Computed values

Within GGA-PBEsol, monoclinic CoGe (remark: not checked against measurements) is found to have an electron-phonon coupling strength λ of 0.291, a transport electron–phonon coupling strength λ_tr^xx, x along a of 0.288, a b-axis (yy) transport e-ph coupling constant λ_tr of 0.247, a zz component of the transport electron-phonon coupling constant λ_tr of 0.345 and a logarithmically averaged phonon energy ħω_log of 17.4 meV.